[DD-r2SCAN] 4H-SiC, N dopant on a C site adjacent to the O interstitial (N_C–O_i), minimum-energy configuration at every charge state (remark: not checked against measurements): lowest principal value of the elastic dipole (positive if it expands the crystal) (charge -1, Fermi level at the valence band top) = 9.4 eV, middle principal value of the elastic dipole (positive if it expands the crystal) (charge -1, Fermi level at the valence band top) = 10.1 eV, highest principal value of the elastic dipole (positive if it expands the crystal) (charge -1, Fermi level at the valence band top) = 12.3 eV
[r2SCAN] C in #227, substitutional As adjacent to substitutional O (AsC–OC), minimum-energy configuration at every charge state: lowest principal value of the elastic dipole (positive if it expands the crystal) (charge +1, Fermi level at the valence band top) = 8.7 eV, middle principal value of the elastic dipole (positive if it expands the crystal) (charge +1, Fermi level at the valence band top) = 33.8 eV, highest principal value of the elastic dipole (positive if it expands the crystal) (charge +1, Fermi level at the valence band top) = 65.1 eV
[HSE06] InGaZnO4 in P2/m, Sn on In's site next to a vacancy of In, with its cations ordered, in its lowest form at each charge (remark: the supercell may bias an open shell's anisotropy; not checked against measurements): lowest principal value of the elastic dipole (positive if it expands the crystal) (charge -1, Fermi level at the valence band top) = -3.9 eV, middle principal value of the elastic dipole (positive if it expands the crystal) (charge -1, Fermi level at the valence band top) = -1.3 eV, highest principal value of the elastic dipole (positive if it expands the crystal) (charge -1, Fermi level at the valence band top) = 2.2 eV
[r2SCAN] B20 CoSi in #198, W dopant on a Co site (WCo) (remark: not checked against measurements): lowest principal value of the elastic dipole (positive if it expands the crystal) = 17.4 eV, middle principal value of the elastic dipole (positive if it expands the crystal) = 17.4 eV, highest principal value of the elastic dipole (positive if it expands the crystal) = 19.5 eV
[PBEsol] zinc-blende ZnS, P interstitial (P_i), lowest-energy structure on the migration pathway (remark: a rival form or path lies close; not checked against measurements): lowest principal value of the elastic dipole (positive if it expands the crystal) (charge -1, Fermi level at the valence band top) = 5.1 eV, middle principal value of the elastic dipole (positive if it expands the crystal) (charge -1, Fermi level at the valence band top) = 5.4 eV, highest principal value of the elastic dipole (positive if it expands the crystal) (charge -1, Fermi level at the valence band top) = 19.5 eV
[HSE06] ferroelectric orthorhombic HfO2, Al dopant on a Hf site adjacent to an O vacancy (AlHf–VO), minimum-energy configuration at every charge state (remark: the supercell may bias an open shell's anisotropy; not checked against measurements): lowest principal value of the elastic dipole (positive if it expands the crystal) (charge 0) = -16.9 eV, middle principal value of the elastic dipole (positive if it expands the crystal) (charge 0) = -11.0 eV, highest principal value of the elastic dipole (positive if it expands the crystal) (charge 0) = -1.4 eV
[DD-r2SCAN] zinc-blende InP in #216, antisite P on the In sublattice (PIn), minimum-energy configuration at every charge state: lowest principal value of the elastic dipole (positive if it expands the crystal) (charge +1, Fermi level at the valence band top) = -7.1 eV, middle principal value of the elastic dipole (positive if it expands the crystal) (charge +1, Fermi level at the valence band top) = -7.1 eV, highest principal value of the elastic dipole (positive if it expands the crystal) (charge +1, Fermi level at the valence band top) = 1.3 eV
[PBEsol] bixbyite In2O3 in Ia-3, interstitial F, in the lowest form on its migration path (remark: not checked against measurements): lowest principal value of the elastic dipole (positive if it expands the crystal) (charge -1, Fermi level at the valence band top) = 4.1 eV, middle principal value of the elastic dipole (positive if it expands the crystal) (charge -1, Fermi level at the valence band top) = 7.4 eV, highest principal value of the elastic dipole (positive if it expands the crystal) (charge -1, Fermi level at the valence band top) = 7.4 eV
[DD-r2SCAN] fluorite CaF2, F interstitial adjacent to the H interstitial (F_i–H_i), minimum-energy configuration at every charge state (remark: the supercell may bias an open shell's anisotropy; not checked against measurements): lowest principal value of the elastic dipole (positive if it expands the crystal) (charge +1, Fermi level at the valence band top) = 4.0 eV, middle principal value of the elastic dipole (positive if it expands the crystal) (charge +1, Fermi level at the valence band top) = 7.3 eV, highest principal value of the elastic dipole (positive if it expands the crystal) (charge +1, Fermi level at the valence band top) = 11.7 eV
[HSE06] zinc-blende SiGe in F-43m, Pd on Si's site, an ordered alloy, in its lowest form at each charge (remark: not checked against measurements): lowest principal value of the elastic dipole (positive if it expands the crystal) (charge +1, Fermi level at the valence band top) = -2.7 eV, middle principal value of the elastic dipole (positive if it expands the crystal) (charge +1, Fermi level at the valence band top) = -1.6 eV, highest principal value of the elastic dipole (positive if it expands the crystal) (charge +1, Fermi level at the valence band top) = 6.5 eV
[PBEsol] rutile SnO2, N dopant on an O site adjacent to an O vacancy (NO–VO), lowest-energy structure on the migration pathway (remark: a rival form or path lies close; not checked against measurements): lowest principal value of the elastic dipole (positive if it expands the crystal) (charge +1, Fermi level at the valence band top) = -2.1 eV, middle principal value of the elastic dipole (positive if it expands the crystal) (charge +1, Fermi level at the valence band top) = 6.1 eV, highest principal value of the elastic dipole (positive if it expands the crystal) (charge +1, Fermi level at the valence band top) = 7.7 eV
[r2SCAN] orthorhombic NiSi in #62, Ir dopant on a Ni site (IrNi) (remark: not checked against measurements): lowest principal value of the elastic dipole (positive if it expands the crystal) = 5.8 eV, middle principal value of the elastic dipole (positive if it expands the crystal) = 6.5 eV, highest principal value of the elastic dipole (positive if it expands the crystal) = 7.7 eV
[r2SCAN] HfZrO4 in Pc, interstitial N, an ordered alloy, in the lowest form on its migration path (remark: a rival form or path lies close; not checked against measurements): lowest principal value of the elastic dipole (positive if it expands the crystal) (charge -3, Fermi level at the valence band top) = 2.7 eV, middle principal value of the elastic dipole (positive if it expands the crystal) (charge -3, Fermi level at the valence band top) = 13.4 eV, highest principal value of the elastic dipole (positive if it expands the crystal) (charge -3, Fermi level at the valence band top) = 25.7 eV
[HSE06] wurtzite AlN, P interstitial (P_i), lowest-energy structure on the migration pathway (remark: not checked against measurements): lowest principal value of the elastic dipole (positive if it expands the crystal) (charge -1, Fermi level at the valence band top) = 20.9 eV, middle principal value of the elastic dipole (positive if it expands the crystal) (charge -1, Fermi level at the valence band top) = 32.9 eV, highest principal value of the elastic dipole (positive if it expands the crystal) (charge -1, Fermi level at the valence band top) = 34.0 eV
[r2SCAN] wurtzite GaN in #186, Ni interstitial (Ni_i), lowest-energy structure on the migration pathway (remark: not checked against measurements): lowest principal value of the elastic dipole (positive if it expands the crystal) (charge 0) = 13.8 eV, middle principal value of the elastic dipole (positive if it expands the crystal) (charge 0) = 15.1 eV, highest principal value of the elastic dipole (positive if it expands the crystal) (charge 0) = 19.4 eV
[DD-r2SCAN] monoclinic ZrO2, Ca dopant on a Zr site (CaZr), minimum-energy configuration at every charge state (remark: not checked against measurements): lowest principal value of the elastic dipole (positive if it expands the crystal) (charge -2, Fermi level at the valence band top) = 6.0 eV, middle principal value of the elastic dipole (positive if it expands the crystal) (charge -2, Fermi level at the valence band top) = 9.6 eV, highest principal value of the elastic dipole (positive if it expands the crystal) (charge -2, Fermi level at the valence band top) = 17.4 eV
[HSE06] diamond-cubic Ge, substitutional B adjacent to the O interstitial (B_Ge–O_i), minimum-energy configuration at every charge state: lowest principal value of the elastic dipole (positive if it expands the crystal) (charge -1, Fermi level at the valence band top) = -6.3 eV, middle principal value of the elastic dipole (positive if it expands the crystal) (charge -1, Fermi level at the valence band top) = -6.1 eV, highest principal value of the elastic dipole (positive if it expands the crystal) (charge -1, Fermi level at the valence band top) = 6.8 eV
[DD-r2SCAN] alpha-Al2O3 in R-3c, C on Al's site, in its lowest form at each charge (remark: not checked against measurements): lowest principal value of the elastic dipole (positive if it expands the crystal) (charge -1, Fermi level at the valence band top) = 1.1 eV, middle principal value of the elastic dipole (positive if it expands the crystal) (charge -1, Fermi level at the valence band top) = 3.4 eV, highest principal value of the elastic dipole (positive if it expands the crystal) (charge -1, Fermi level at the valence band top) = 3.4 eV
[PBEsol] Mo in Im-3m, Ni on Mo's site next to a vacancy of Mo, in the lowest form on its migration path (remark: this method missed its lab check): lowest principal value of the elastic dipole (positive if it expands the crystal) = -17.9 eV, middle principal value of the elastic dipole (positive if it expands the crystal) = -17.3 eV, highest principal value of the elastic dipole (positive if it expands the crystal) = -17.3 eV
[HSE06] alpha-quartz SiO2, Si vacancy (VSi), minimum-energy configuration at every charge state (remark: depends on the cell's size; not checked against measurements): lowest principal value of the elastic dipole (positive if it expands the crystal) (charge 0) = -25.3 eV, middle principal value of the elastic dipole (positive if it expands the crystal) (charge 0) = -1.9 eV, highest principal value of the elastic dipole (positive if it expands the crystal) (charge 0) = 12.4 eV
[HSE06] rutile GeO2 in #136, As dopant on a Ge site (AsGe), minimum-energy configuration at every charge state (remark: not checked against measurements): lowest principal value of the elastic dipole (positive if it expands the crystal) (charge -1, Fermi level at the valence band top) = 10.9 eV, middle principal value of the elastic dipole (positive if it expands the crystal) (charge -1, Fermi level at the valence band top) = 20.5 eV, highest principal value of the elastic dipole (positive if it expands the crystal) (charge -1, Fermi level at the valence band top) = 22.8 eV
[DD-r2SCAN] β-Si3N4, H interstitial (H_i), minimum-energy configuration at every charge state (remark: not checked against measurements): lowest principal value of the elastic dipole (positive if it expands the crystal) (charge +1, Fermi level at the valence band top) = 1.6 eV, middle principal value of the elastic dipole (positive if it expands the crystal) (charge +1, Fermi level at the valence band top) = 4.1 eV, highest principal value of the elastic dipole (positive if it expands the crystal) (charge +1, Fermi level at the valence band top) = 4.1 eV
[r2SCAN] anatase (TiO2), Li interstitial (Li_i), lowest-energy structure on the migration pathway (remark: not checked against measurements): lowest principal value of the elastic dipole (positive if it expands the crystal) (charge +1, Fermi level at the valence band top) = 2.7 eV, middle principal value of the elastic dipole (positive if it expands the crystal) (charge +1, Fermi level at the valence band top) = 5.3 eV, highest principal value of the elastic dipole (positive if it expands the crystal) (charge +1, Fermi level at the valence band top) = 5.3 eV
[DD-r2SCAN] cubic Sc2O3 in Ia-3, F on O's site next to interstitial H, in its lowest form at each charge (remark: not checked against measurements): lowest principal value of the elastic dipole (positive if it expands the crystal) (charge 0) = 3.5 eV, middle principal value of the elastic dipole (positive if it expands the crystal) (charge 0) = 4.9 eV, highest principal value of the elastic dipole (positive if it expands the crystal) (charge 0) = 6.4 eV
[r2SCAN] monoclinic Ga2O3, C dopant on an O site adjacent to a Mg dopant on a Ga site (CO–MgGa), minimum-energy configuration at every charge state (remark: the pair may not be bound; the supercell may bias an open shell's anisotropy; not checked against measurements): lowest principal value of the elastic dipole (positive if it expands the crystal) (charge -2, Fermi level at the valence band top) = 13.6 eV, middle principal value of the elastic dipole (positive if it expands the crystal) (charge -2, Fermi level at the valence band top) = 14.5 eV, highest principal value of the elastic dipole (positive if it expands the crystal) (charge -2, Fermi level at the valence band top) = 16.5 eV
[DD-r2SCAN] hexagonal La2O3, Al dopant on a La site adjacent to an O vacancy (AlLa–VO), minimum-energy configuration at every charge state (remark: not checked against measurements): lowest principal value of the elastic dipole (positive if it expands the crystal) (charge +2, Fermi level at the valence band top) = -13.3 eV, middle principal value of the elastic dipole (positive if it expands the crystal) (charge +2, Fermi level at the valence band top) = -9.4 eV, highest principal value of the elastic dipole (positive if it expands the crystal) (charge +2, Fermi level at the valence band top) = 4.3 eV
[r2SCAN] Si2N2O in #36, N vacancy (VN), minimum-energy configuration at every charge state (remark: not checked against measurements): lowest principal value of the elastic dipole (positive if it expands the crystal) (charge +1, Fermi level at the valence band top) = -11.3 eV, middle principal value of the elastic dipole (positive if it expands the crystal) (charge +1, Fermi level at the valence band top) = -7.2 eV, highest principal value of the elastic dipole (positive if it expands the crystal) (charge +1, Fermi level at the valence band top) = -2.9 eV
[PBEsol] L12 Al3Sc in Pm-3m, Cd on Al's site (remark: not checked against measurements): lowest principal value of the elastic dipole (positive if it expands the crystal) = 2.1 eV, middle principal value of the elastic dipole (positive if it expands the crystal) = 3.2 eV, highest principal value of the elastic dipole (positive if it expands the crystal) = 3.2 eV
[r2SCAN] fluorite-type CoSi2, Zn dopant on a Co site adjacent to a Co vacancy (ZnCo–VCo), lowest-energy structure on the migration pathway (remark: not checked against measurements): lowest principal value of the elastic dipole (positive if it expands the crystal) = 1.9 eV, middle principal value of the elastic dipole (positive if it expands the crystal) = 3.8 eV, highest principal value of the elastic dipole (positive if it expands the crystal) = 4.2 eV